Computed values

When Ag3Cu2Au3 (P-4m2) (-1.5% equibiaxial strain in (001)) is calculated with PBE (remark: doubtful: the k-mesh, or the interpolation on it, may be too coarse), the mean density of states in a window of roughly ±0.2 eV centred on E_F is 0.335 states/eV per atom.
We ran r²SCAN on HfTiNb2Si4 (Pm) (+1.5% biaxial strain in the (100) plane, other dimensions held) and found that its mean density of states in a window of roughly ±0.2 eV centred on E_F is 0.480 states/eV per atom, its E(ε) − E(0) is 8.195 meV/atom and its average of the two in-plane principal stresses (tension taken as positive) is 5.675 GPa.
We ran PBEsol on SnSi4C (P3m1) (-0.8% biaxial strain in the (0001) plane) and found that its mean density of states in a window of roughly ±0.2 eV centred on E_F is 0.271 states/eV per atom, its E(ε) − E(0) is 0.762 meV/atom and its average of the two in-plane principal stresses (tension taken as positive) is -0.707 GPa.
We ran AM05 on Mo2W5 (I4/mmm) (+2.4% equibiaxial strain in (001)) and found that its mean density of states in a window of roughly ±0.2 eV centred on E_F is 0.529 states/eV per atom.
We ran SCAN on CoSc3C4 (Immm) (ε_[100] = -2%, uniaxial) and found that its mean density of states in a window of roughly ±0.2 eV centred on E_F is 0.350 states/eV per atom.
We ran PBEsol on MnPtTe2 (Imm2) (+3.6% biaxial strain in the (001) plane) and found that its mean density of states in a window of roughly ±0.2 eV centred on E_F is 0.657 states/eV per atom, its spin polarization ratio near the Fermi energy is -18.97 %, its largest atomic spin magnetic moment is 3.584 μ_B and its average of the two in-plane principal stresses (tension taken as positive) is 3.227 GPa.
We ran LDA on Ni3TeP3Cl3 (R3) (ε_[0001] = -0.8%, uniaxial) and found that its mean density of states in a window of roughly ±0.2 eV centred on E_F is 0.607 states/eV per atom, its E(ε) − E(0) is 0.089 meV/atom and its uniaxial stress (tension positive) is -0.220 GPa.
When ordered Si0.5Sn0.5 (Fm-3m) is calculated with r²SCAN, the mean density of states in a window of roughly ±0.2 eV centred on E_F is 0.507 states/eV per atom, the average Fermi velocity is 12.89 10⁵ m/s and the total energy with respect to the P3m1 structure is 262.2 meV/atom.
When Pb2BiNbO6 (P4/mmm) (on the lattice of Ba2BiNbO6) is calculated with r²SCAN, the mean density of states in a window of roughly ±0.2 eV centred on E_F is 0.172 states/eV per atom.
When MoVN2 (P-6m2) (+1% equibiaxial strain in (0001)) is calculated with PBE, the mean density of states in a window of roughly ±0.2 eV centred on E_F is 0.575 states/eV per atom, the E(ε) − E(0) is 3.622 meV/atom and the average of the two in-plane principal stresses (tension taken as positive) is 6.329 GPa.
We ran PBEsol on ZrCu (R-3m) and found that its mean density of states in a window of roughly ±0.2 eV centred on E_F is 1.042 states/eV per atom, its average Fermi velocity is 3.989 10⁵ m/s and its total energy with respect to the Cm structure is 325.5 meV/atom.
When CdGeN2 (P3m1) (+3% biaxial strain in the (0001) plane, other dimensions held) is calculated with rSCAN, the mean density of states in a window of roughly ±0.2 eV centred on E_F is 0.139 states/eV per atom.
When La2PdCoSi4 (Amm2) is calculated with PBE, the mean density of states in a window of roughly ±0.2 eV centred on E_F is 0.378 states/eV per atom.
We ran PBE on orthorhombic SnAg3 ((010) biaxial strain, ε_∥ = +4.5%, ε_⊥ = 0) and found that its mean density of states in a window of roughly ±0.2 eV centred on E_F is 0.295 states/eV per atom and its average of the two in-plane principal stresses (tension taken as positive) is 6.567 GPa.
We ran PBEsol on L12 LuAl3 (Pm-3m) (+2% biaxial strain in the (001) plane) and found that its mean density of states in a window of roughly ±0.2 eV centred on E_F is 0.359 states/eV per atom, its E(ε) − E(0) is 7.567 meV/atom and its average of the two in-plane principal stresses (tension taken as positive) is 3.428 GPa.
We ran r²SCAN on TaH2 (Fm-3m) and found that its mean density of states in a window of roughly ±0.2 eV centred on E_F is 0.348 states/eV per atom and its average Fermi velocity is 5.594 10⁵ m/s.